When tricarbonyl(trimethylenemethane)ruthenium adsorbed on a full inhibitor layer of butylphosphonic acid (bound by BuPO3H2 + OH* → PC4H10O3* + H2O; 3.3 per nm²) on amorphous HfO2 with 6.7 OH per nm² (1.19 nm² cell) is calculated with transition-state theory on HSE06-D3(BJ)//r2SCAN+rVV10 (remark: not checked against measurements; one patch of a glass that a learned potential made; with estimated vibrations), the k$_{B}$ T² d ln k$_{des}$/dT for molecular desorption at 250 °C is 0.50 eV, the log10 of the first-order rate constant for molecular desorption in s⁻¹ at 150 °C is 11.6 and the log10 of the first-order rate constant for molecular desorption in s⁻¹ at 250 °C is 12.7. We ran transition-state theory on r2SCAN+rVV10 on Mo(CO)6 adsorbed on a full inhibitor layer of trimethoxy(phenyl)silane (bound by SiPh(OMe)3 + H* → SiC8H11O2* + CH4O; 2.1 per nm²), less one molecule per cell, on amorphous SiO$_{2}$ with 4.1 OH/nm² (cell footprint 1.45 nm²) (remark: not checked against measurements; one patch of a glass that a learned potential made; the reference layer relaxed to a lower form; the slab has a lower form; with estimated vibrations) and found that its k$_{B}$ T² d ln k$_{des}$/dT for molecular desorption at 250 °C is 0.62 eV, its log10(ν$_{des}$ / s⁻¹) for desorption of the intact molecule at 250 °C is 16.4, its log10 of the first-order rate constant for molecular desorption in s⁻¹ at 150 °C is 9.0, its log10 of the first-order rate constant for molecular desorption in s⁻¹ at 250 °C is 10.4 and its log10 of the first-order rate constant for molecular desorption in s⁻¹ at 350 °C is 11.4. When bis(tert-butylimido)bis(dimethylamido)molybdenum adsorbed on a full inhibitor layer of acetylacetone (enol) (bound by Hacac + OH* → C5H7O2* + H2O; 3.6 per nm²), less one molecule per cell, on amorphous Al$_{2}$O$_{3}$ with 7.2 OH/nm² (cell footprint 1.11 nm²) is calculated with transition-state theory on HSE06-D3(BJ)//r2SCAN+rVV10 (remark: not checked against measurements; crowded by its periodic images; one patch of a glass that a learned potential made; the slab has a lower form; with estimated vibrations), the k$_{B}$ T² d ln k$_{des}$/dT for molecular desorption at 250 °C is 0.99 eV, the log10 of the first-order rate constant for molecular desorption in s⁻¹ at 150 °C is 7.9, the log10 of the first-order rate constant for molecular desorption in s⁻¹ at 250 °C is 10.2 and the log10 of the first-order rate constant for molecular desorption in s⁻¹ at 350 °C is 11.7. When Mo(CO)6 adsorbed on a full inhibitor layer of butylamine (bound by BuNH2 → C4H11N*; 1.7 per nm²) on amorphous Si$_{3}$N$_{4}$ with surface densities of 4.3 NH$_{2}$ and 4.3 NH per nm² (cell footprint 1.16 nm²) is calculated with transition-state theory on ωB97M-V//r2SCAN+rVV10 (remark: not checked against measurements; one patch of a glass that a learned potential made; the slab has a lower form; with estimated vibrations), the k$_{B}$ T² d ln k$_{des}$/dT for molecular desorption at 250 °C is 0.54 eV, the log10 of the first-order rate constant for molecular desorption in s⁻¹ at 150 °C is 9.9, the log10 of the first-order rate constant for molecular desorption in s⁻¹ at 250 °C is 11.2 and the log10 of the first-order rate constant for molecular desorption in s⁻¹ at 350 °C is 12.0. When acetylacetone (enol) adsorbed on bare W(110) (1.13 nm² cell) is calculated with transition-state theory on optB88-vdW//r2SCAN+rVV10 (remark: not checked against measurements), the k$_{B}$ T² d ln k$_{des}$/dT for molecular desorption at 250 °C is 2.45 eV, the log10 of the first-order rate constant for molecular desorption in s⁻¹ at 150 °C is -8.5, the log10 of the first-order rate constant for molecular desorption in s⁻¹ at 250 °C is -2.9, the log10 of the first-order rate constant for molecular desorption in s⁻¹ at 350 °C is 0.9 and the log10 of the first-order rate constant for molecular desorption in s⁻¹ at 450 °C is 3.6. We ran transition-state theory on r2SCAN+rVV10 on bis(ethylcyclopentadienyl)ruthenium adsorbed on a full inhibitor layer of benzaldehyde (bound by benzaldehyde → C7H5O* + ½ H2; 2.5 per nm²) on clean (0001) surface of ruthenium (cell footprint 1.57 nm²) (remark: not checked against measurements; with estimated vibrations) and found that its k$_{B}$ T² d ln k$_{des}$/dT for molecular desorption at 250 °C is 0.92 eV, its log10(ν$_{des}$ / s⁻¹) for desorption of the intact molecule at 250 °C is 18.2, its log10 of the first-order rate constant for molecular desorption in s⁻¹ at 150 °C is 7.3, its log10 of the first-order rate constant for molecular desorption in s⁻¹ at 250 °C is 9.4 and its log10 of the first-order rate constant for molecular desorption in s⁻¹ at 350 °C is 10.8.